Calculated properties

## Fe5Pt5Pd2, (100)-cut slab, about 12 Å thick (on the ordered crystal's own axes)
DFT-r2SCAN results
net magnetic moment μ: 1.55 μB/atom

## Mn2NiO8 [P-3], sheet, 1 layer
DFT (LDA) results
net magnetic moment μ: 0.18 μB/atom

## rhombohedral NdTlSe2 [R-3m, no. 166]
DFT-r2SCAN results
remark: not the ground state
net magnetic moment μ: 0.75 μB/atom

## rhombohedral MnPt2Al4 [R-3m, no. 166], (10-11) face, 10.8 Å film
DFT-PBEsol results
net magnetic moment μ: 0.29 μB/atom

## Fe3Pt2Pd [P4/mmm], (101) surface, 10.4 Å film
MS-PBEl results
net magnetic moment μ: 1.75 μB/atom

## orthorhombic V3GeO8 [Immm, no. 71]
DFT-r2SCAN results
net magnetic moment μ: 0.25 μB/atom

## tetragonal CeCuOTe [P4/nmm, no. 129], (1 0 0) face, 4.0 Å film
DFT-HSE06 results
net magnetic moment μ: 0.25 μB/atom

## trigonal Mn2Rh3Sb [P-3m1, no. 164], (10-10) face, 7.5 Å film
DFT-HSE06 results
net magnetic moment μ: 1.56 μB/atom

## orthorhombic MgVO3 [Cmcm, no. 63], (0 1 0) face, 15.2 Å film
DFT-r2SCAN results
net magnetic moment μ: 0.20 μB/atom

## tetragonal Fe2IrAl3 [P4/mmm, no. 123], (1 0 1) face, 11.0 Å film
DFT-PBEsol results
net magnetic moment μ: 0.34 μB/atom

## monoclinic IrCo7Ni2 [C2/m, no. 12]
PBEsol+SOC results
net magnetic moment μ: 1.26 μB/atom

## tetragonal YMnSiN [P4/nmm, no. 129], (1 0 0) face, 3.6 Å film
DFT-r2SCAN results
net magnetic moment μ: 0.50 μB/atom

## hexagonal Y6FeSn2 [P-62m, no. 189], (10-10) face, 7.0 Å film
DFT-HSE06 results
net magnetic moment μ: 0.04 μB/atom

## KOsOCl4 [P-1]
GAM results
net magnetic moment μ: 0.14 μB/atom

## monoclinic Li2UTe3 [C2/m, no. 12]
DFT-HSE06 results
net magnetic moment μ: 0.33 μB/atom

## MnBiS2Cl [Pnma]
r2SCAN+rVV10 results
remark: not the ground state
net magnetic moment μ: 1.00 μB/atom